Compound & System & Method & Remark & Transition level above valence band of 4H-SiC (+2/+1) [eV] \\
\hline
C3≡Si• center with its central Si replaced by Sb near the polar-face 4H-SiC/SiO$_2$ interface & d = 0.8 Å into 4H-SiC, interface 1: SiO$_2$/Si-face 4H-SiC(0001) & HSE06 & one site in one model; one charge is only metastable; this method missed its lab check & -0.41 \\